Simulation summary

crystal & system & functional & remark & O-vacancy filling reaction energy vs. ½N$_{2}$ (q$_{empty}$ = 0, q$_{filled}$ = -1, E$_{F}$ at CBM, favorable below zero) [eV] & O-vacancy filling reaction energy vs. ½N$_{2}$ (q$_{empty}$ = +2, q$_{filled}$ = -1, E$_{F}$ at CBM, favorable below zero) [eV] \\
\hline
substitutional N at the O site in low-density amorphous InGaZnO$_{4}$ (ρ = 5.53 g/cm³) & O site with Zn–O = 1.96 Å and In–O = 2.05, 2.07 Å before defect formation & DD-PBE0 & a learned potential made the glass; not checked against measurements, and a related check on crystals missed; one site in one model & 0.06 & -1.82 \\